DFT results

With WC, we obtain for Ba3GeS4O (R3m) (remark: doubtful: it includes the strain energy of another functional's geometry) an alloy formation enthalpy from the P-43m parent compounds Ba3GeO5 and Ba3GeS5 of -9.038 meV atom⁻¹.